We ran rev-vdW-DF2 on adsorbed TiBr₄ on Al-terminated Al₃Ti(110) (remark: the program warned about an electronic state) and found that its shortest bond between an Ti atom of the adsorbate and an Ti atom of the surface is 2.81 Å, its shortest Ti–Al bond length between adsorbate and surface is 3.02 Å, its shortest Br–Al bond length between adsorbate and surface is 2.52 Å and its largest Ti-Br bond length inside the adsorbate is 2.61 Å. When Ti(C₆H₆) adsorbed on an aluminum-terminated γ-TiAl(110) slab is calculated with rev-vdW-DF2, the shortest bond between an Ti atom of the adsorbate and an Ti atom of the surface is 2.62 Å, the shortest Ti–Al bond length between adsorbate and surface is 2.75 Å, the largest Ti-C bond length inside the adsorbate is 2.37 Å and the longest C-C bond length in the adsorbate is 1.44 Å.